compound; space group; system; functional; remark; result
beta-Ti3Au; Pm-3n; Li substituting for Au, 1 in 8; PET-OMat-S (machine-learned potential); -; energy of substitution 2.75 eV
ordered Hf0.5Ti0.5N; P4/mmm, tetragonal; (110) slab, thickness t = 6.6 Å; PBEsol; -; work function Φ 2.49 eV
TaWS4; P-3m1, trigonal; point defect N_S (site 4 of 4), 1/24 substitution; r²SCAN+D3(BJ); -; energy of substitution 1.34 eV
ordered Cd0.5Zn0.5Te; -; slab model of the (110) surface, thickness ≈ 9 Å, Se substituted for the outermost Te; HSE06@PBE; -; calculated energy band gap 1.99 eV
Hf2ZrSnO8; I-42m, tetragonal; -; GW (G0W0 from PBEsol); -; calculated energy band gap 5.26 eV
aluminum(III) oxide; R3m, rhombohedral; point defect Vac_Al^× (5-fold site), 35 atoms per supercell; r2SCAN; -; "net spin magnetic moment per cell 3 μB; largest local spin magnetic moment μ_spin 0.520 μB"
monoclinic NaOH; P21/m; neutral H vacancy, 24-atom cell, from the pure elements; r2SCAN; doubtful: it includes the strain energy of another functional's geometry; energy of formation 2.67 eV
Rb2PtS2; Immm, orthorhombic; -; PBE0@PBE; -; "calculated width of the largest electronic gap close to EF 3.002 eV; calculated energy gap between occupied and unoccupied states 3.002 eV"
Mg2ZnO3; I4/mmm; (001) surface, 19.0 Å film; PBEsol; -; electron affinity χ 2.28 eV
Cs2LiSbI5Br; Pm, monoclinic; -; PBE; -; E_form -1.14 eV/atom
GeSi3C3Sn; P3m1, trigonal; (11-20) slab, thickness t = 8.5 Å; PET-OMat-S (machine-learned potential); -; surface formation energy 0.95 J m-2
Zn2Al3; P-1, triclinic; -; LDA; -; density of states within about 0.4 eV of the Fermi energy 0.348 states/eV per atom
marcasite chromium diantimonide; -; (010) slab, thickness t = 6.9 Å; r2SCAN; not the ground state; magnetic moment 1.15 μB/atom
LaY2ScO6; R3, rhombohedral; -; PBE; -; "harmonic average of the effective mass of holes over crystal directions 2.015 m0; energy of mixing ΔE_mix (reference states: Y3ScO6 and La3ScO6, both in space group R3) -7.181 meV/atom"
Rb2OsBr6; Fm-3m, cubic; (111) slab, thickness t = 6.0 Å; WC; doubtful: it includes the strain energy of another functional's geometry; surface formation energy 0.10 J m-2
Ga4TeSe2S; P3m1, trigonal; point defect Ga_S^×, relative to the pure elements, supercell of 32 atoms; MACE-MPA-0+D3(BJ) (machine-learned potential); -; energy of formation 2.53 eV
ordered AlSe0.5S0.5; P6_3mc, hexagonal; ultrathin sheet, 2-layer stack; LDA; -; harmonic average of the effective mass of holes over crystal directions 3.692 m0
VNbO4; Imm2, orthorhombic; (100) slab, thickness t = 4.0 Å; r²SCAN+rVV10; -; largest local spin magnetic moment μ_spin 1.722 μB
1T-vanadium(IV) sulfide; -; ultrathin sheet, 4-layer stack; rev-vdW-DF2; -; work function Φ 5.73 eV
MnFeO2; I4_1/amd, tetragonal; (001) slab, thickness t = 6.7 Å; PBE; -; "density of states within about 0.2 eV of the Fermi energy 0.614 states/eV per atom; spin polarization around the Fermi energy -53.66 %; largest local spin magnetic moment μ_spin 4.158 μB"
MgCdZnO3; P3m1; (11-20) surface, 7.7 Å film; PBEsol; -; ionisation energy 5.21 eV
PtPdSi2; Pmc2_1, orthorhombic; (010) slab, thickness t = 6.1 Å; PBEsol; doubtful: it includes the strain energy of another functional's geometry; surface formation energy 2.18 J m-2
RhPd2; -; (0001) film, about 14 Å thick ({111} on the underlying cubic axes), with Pt for the outermost Pd; r²SCAN+rVV10; -; "density of states within about 0.2 eV of the Fermi energy 1.131 states/eV per atom; spin polarization around the Fermi energy -30.82 %; largest local spin magnetic moment μ_spin 1.380 μB"
V2MnFe; P4/mmm, tetragonal; -; BLYP; -; calculated energy band gap 0.00 eV